As measured, unstrained SnCu3 (phase not stated) has a band gap of 0 eV (a metal, no gap). Within r2SCAN+SOC, ε-SnCu₃ (Pmmn, No. 59) (biaxially strained by +1.6% in the (001) plane) is found to have a calculated band gap of 0.0 eV. Ta2NbV2N5 (P3m1) was studied in r²SCAN, where its calculated band gap equals 0.0 eV. Within HSEsol, SnGe2C (R3m) (at 4 GPa) is found to have a calculated band gap of 0.0 eV. Within BEEF-vdW, Zn₃Mg₂S₅ (R3m, No. 160) (applied [11̄00]–[112̄0] shear of +1.12%) is found to have a calculated band gap of 2.3 eV. Within HSE06, Pt₂MoW (I4/mmm, No. 139) is found to have a calculated band gap of 0.0 eV. Within HSEsol, Sn₂Sc (Cmcm, No. 63) is found to have a calculated band gap of 0.0 eV. In experiments on ZnSe0.5Te0.5 (alloy, F-43m), the band gap is 2.12 eV. Zn₂SeTe (P3m1, No. 156) was studied in r2SCAN+D4, where its calculated band gap equals 1.0 eV. In₂NP (Pmc2₁, No. 26) was studied in PBEsol+D3(BJ), where its calculated band gap equals 0.0 eV. Be₂STe (I4̄2d, No. 122) ((001) biaxial strain, ε∥ = +3.6%, ε⊥ = 0) was studied in PBEsol+D3, where its calculated band gap equals 3.5 eV. Within HSE06, cubic SrF₂ (Fm3̄m, No. 225) is found to have a calculated band gap of 9.0 eV. Within HSE06, RuTa₂Ti (F4̄3m, No. 216) (at 9 gigapascals) is found to have a calculated band gap of 0.0 eV. Within r²SCAN, RuPSe (P2₁/c, No. 14) (cell parameters taken from RuAsSe) is found to have a calculated band gap of 0.3 eV. Within PBEsol, InAl3Sb4 (P3m1) (+1% biaxial strain in the (11-20) plane) is found to have a calculated band gap of 0.5 eV. IrLiIn2 (Fm-3m) (on the lattice of IrRhIn2) was studied in M06-SX, where its calculated band gap equals 0.0 eV. Experimentally, unstrained SnS (Pnma) has a band gap of 1.1 eV. α-SnS (Pnma) (+3% biaxial strain in the (001) plane, other dimensions held) was studied in HISS, where its calculated band gap equals 2.0 eV. In experiments on unstrained HfS3 (ZrSe3 type, P21/m), the optical gap is 2.8 eV (optical absorption). Within LDA, HfS₃ (P2₁/m, No. 11) (uniaxially strained by +1% along [100]) is found to have a calculated band gap of 0.9 eV.